DFT results

When Hf6VSb2 [P31m] is calculated with DFT-r2SCAN, the cell length a is 7.675 angstrom and the lattice constant c is 3.720 angstrom. We ran DFT-r2SCAN on the N_C defect (site 1 of 3) in Zr4NbC5 [R-3m] (5% N) and found that its cell length a is 3.292 angstrom, its lattice constant c is 40.35 angstrom, its mean dopant-site bond length (CN = 6) is 2.344 angstrom and its volumetric strain based on volume per atom is -0.369 %. We ran MVS on the (111) face of L12 YbTl3 (8.2 Å film) and found that its N(E) within ~0.2 eV of E_F is 0.613 states/eV per atom. We ran DFT-HSE06 on the K_Tl[0] defect in K2TlCl3 [Immm] (30-atom cell) and found that its mean outward NN displacement Δr around the defect is -0.050 angstrom and its greatest distance moved by any host atom is 0.056 angstrom.